Calculated properties

amorphous InGaZnO4 with 6.9 OH groups/nm², surface Ga atom (bonded to 3 O, and to Cl of the adsorbate; 1.1 Å below the adsorbate-free surface's top heavy atom) beside reacted SiH2Cl2 (split into ClH2Si (on O) and Cl (on Ga)), coverage = 0.86/nm2 by r²SCAN+rVV10 (remark: one small patch, and a learned potential made the glass; the surface is metastable, as it has a lower form; other products may be lower) => shortest bond length Ga-O 1.83 Å, longest bond length Ga-O 1.91 Å, bond length Ga-Cl (to the adsorbate) 2.17 Å